First-principles data

r²SCAN run on La5Ni2Ge (I4/mcm, no. 140) finished: D(EF) = 0.72 per eV per atom
r2SCAN+rVV10 run on C26H40O2 (P-1, no. 2) finished: elastic stiffness C44 = 6.7 GPa, elastic stiffness C55 = 10.4 GPa, elastic stiffness C66 = 10.3 GPa, elastic stiffness C14 = -7.2 GPa, elastic stiffness C15 = -14.3 GPa, elastic stiffness C16 = 14.7 GPa